tetragonal (P42/nmc) HfO2 with Ba on 6.25% of the cation sites and compensating vacancies on 3.12% of the O sites, clamped to the polar phase's (001) plane at +2% biaxial strain, in its own lowest orientation, one quasi-random Hf30Ba2O62 cell / r2SCAN+rVV10 (remark: the tetragonal cell is distorted, and is tetragonal only on average) / mean net Bader charge of Ba: 1.55 e / mean net Bader charge of Hf: 2.72 e / mean net Bader charge of O: -1.37 e
P21/c Hf$_{0.75}$Zr$_{0.25}$O$_2$ with 3.12% of the cations replaced by Ba, charge-balanced by O vacancies at 1.56% site concentration, stress-free, Hf$_{23}$Zr$_8$BaO$_{63}$ SQS supercell, one configuration / r2SCAN+rVV10 / mean net Bader charge of Ba: 1.53 e / mean net Bader charge of Hf: 2.72 e / mean net Bader charge of Zr: 2.68 e / mean net Bader charge of O: -1.36 e
Pca2₁ ZrO$_2$ with 3.12% Ba on cation sites, compensated by vacancies on 1.56% of O sites, in-plane lattice fixed to the polar phase's (111) plane at +1% biaxial strain, most stable orientation of this phase, one Zr$_{31}$BaO$_{63}$ special quasirandom structure / r2SCAN+rVV10 / mean net Bader charge of Ba: 1.53 e / mean net Bader charge of Zr: 2.69 e / mean net Bader charge of O: -1.34 e
Pca2₁ HfO$_2$ with 9.38% Ba on cation sites, compensated by vacancies on 4.69% of O sites, stress-free, Hf$_{29}$Ba$_3$O$_{61}$ SQS supercell, one configuration / r2SCAN+rVV10 (remark: a more distorted form of the stress-free polar phase is lower) / mean net Bader charge of Ba: 1.52 e / mean net Bader charge of Hf: 2.71 e / mean net Bader charge of O: -1.36 e
tetragonal (P42/nmc) Hf0.5Zr0.5O2 with Ba on 3.12% of the cation sites and compensating vacancies on 1.56% of the O sites, clamped to the polar phase's (111) plane at -1% biaxial strain, in its own lowest orientation, one quasi-random Zr16Hf15BaO63 cell / r2SCAN+rVV10 (remark: the tetragonal cell is distorted, and is tetragonal only on average) / mean net Bader charge of Ba: 1.54 e / mean net Bader charge of Hf: 2.72 e / mean net Bader charge of Zr: 2.70 e / mean net Bader charge of O: -1.36 e
antipolar orthorhombic (Pbca) Hf0.5Zr0.5O2 with Ba on 6.25% of the cation sites and compensating vacancies on 3.12% of the O sites, stress-free, one quasi-random Hf15Zr15Ba2O62 cell / r2SCAN+rVV10 / mean net Bader charge of Ba: 1.54 e / mean net Bader charge of Hf: 2.72 e / mean net Bader charge of Zr: 2.68 e / mean net Bader charge of O: -1.35 e
monoclinic (P21/c) HfO2 with Ba on 3.12% of the cation sites and compensating vacancies on 1.56% of the O sites, clamped to the polar phase's (001) plane at -2% biaxial strain, in its own lowest orientation, one quasi-random Hf31BaO63 cell / r2SCAN+rVV10 / mean net Bader charge of Ba: 1.52 e / mean net Bader charge of Hf: 2.71 e / mean net Bader charge of O: -1.36 e
Pca2₁ ZrO$_2$ with 6.25% Ba on cation sites, compensated by vacancies on 3.12% of O sites, (001) film, biaxial strain ε = +2%, one quasi-random cation arrangement in a Zr$_{30}$Ba$_2$O$_{62}$ cell / r2SCAN+rVV10 / mean net Bader charge of Ba: 1.55 e / mean net Bader charge of Zr: 2.68 e / mean net Bader charge of O: -1.35 e